Calculated properties

tetragonal RbKNa2Se2 (space group P4mm, tetragonal); DFT (PBEsol); static dielectric constant ε0: 9.0
tetragonal Sr2In2O5 (space group I-42m, tetragonal); r2SCAN+D4; static dielectric constant ε0: 11.0
monoclinic Li2AgPSeS3 (space group Cm, monoclinic); r2SCAN meta-GGA; static dielectric constant ε0: 7.7
NaLiSrBr4 (space group Cm); r2SCAN meta-GGA; static dielectric constant ε0: 6.5
orthorhombic CsNO3 (cesium nitrate) (space group Pmmn, orthorhombic), -1% isotropic strain within the (100) plane; r2SCAN meta-GGA; static dielectric constant ε0: 5.5 [expt.: unstrained CsNO3 (P31): static permittivity 9.4 (in the basal plane, 298 K, at 0.5 MHz)]
monoclinic Mg2Al3InO8 (space group Cm, monoclinic); r2SCAN meta-GGA; static dielectric constant ε0: 16.1
rhombohedral Sc2InAl2N5 (space group R3m, rhombohedral); DFT (PBEsol); static dielectric constant ε0: 36.4
CaCdPH (space group P63mc); PBEsol+D3(BJ)-ATM; static dielectric constant ε0: 14.4
cubic SrCa3O4 (space group Pm-3m, cubic); r2SCAN meta-GGA; static dielectric constant ε0: 18.2
Ca2AsN3 (space group Cmc21); DFT (PBEsol); static dielectric constant ε0: 11.7
CdIn2TeSSe2 (space group P1); r2SCAN meta-GGA; static dielectric constant ε0: 10.2
zircon-type ZrSiO4, +1.5% isotropic strain within the (110) plane; r2SCAN meta-GGA; static dielectric constant ε0: 13.1 [expt.: unstrained ZrSiO4 (zircon, I41/amd): static permittivity 12.5]